r²SCAN gives an O atom (neighbours Ga at 1.82 Å (which has 5 O), Ga at 1.92 Å (4 O), Zn at 1.97 Å (4 O); 2.48 Å from the defect) at interstitial H (charge -1; as H on metal; nearest metals Ga at 1.6 Å, In at 2.0 Å, Ga at 2.9 Å, Ga at 3.1 Å and Ga at 3.1 Å) in low-density amorphous structure of InGaZnO4 at 5.24 grams per cubic centimetre (remark: such values missed their lab check; a learned potential made the glass; usually not the lowest form at this charge; the sign means little, as η is near 1) a ¹⁷O quadrupole coupling constant (C_Q) of 5.34 MHz and a quadrupolar asymmetry parameter η_Q of 0.91. LAK on r2SCAN geometries gives an O atom (bonded to 2 In and 1 Ga; to 2 In and 2 Ga without the defect; 3.52 Å from the defect) at an O vacancy holding one H (charge -1; as H on metal; the missing O was bonded to 4 In; nearest metals In at 2.0 Å, In at 2.1 Å, In at 2.2 Å, In at 2.8 Å and Ga at 3.3 Å) in amorphous indium-gallium oxide (1:2 In:Ga) (remark: such values missed their lab check; a learned potential made the glass; metals trap two of the electrons, and in HSE06 such forms are almost never as stable as charge +1) a ¹⁷O quadrupole coupling constant (C_Q) of 4.61 MHz. HSE06 on r2SCAN geometries predicts that an O atom (bonded to 2 In and 2 Zn; 2.77 Å from the defect) at an O vacancy (charge +2; the missing O was bonded to 2 In and 2 Zn; nearest metals In at 2.1 Å, Zn at 2.6 Å, Zn at 2.6 Å, In at 2.7 Å and Zn at 3.2 Å) in amorphous indium-zinc oxide (1:3 In:Zn) (remark: such values missed their lab check; a learned potential made the glass; includes a lasting rearrangement of the glass) has a ¹⁷O quadrupole coupling constant (C_Q) of 3.80 MHz. r²SCAN gives an O atom (bonded to 4 Zn; 3.84 Å from the defect) at interstitial H (charge -1; as H on metal; nearest metals Zn at 1.6 Å, Zn at 1.9 Å, Zn at 2.4 Å, Zn at 2.4 Å and Zn at 2.9 Å) in amorphous indium-zinc oxide (1:5 In:Zn) (remark: such values missed their lab check; a learned potential made the glass; usually not the lowest form at this charge; the sign means little, as η is near 1) a ¹⁷O quadrupole coupling constant (C_Q) of -2.15 MHz and a quadrupolar asymmetry parameter η_Q of 0.98.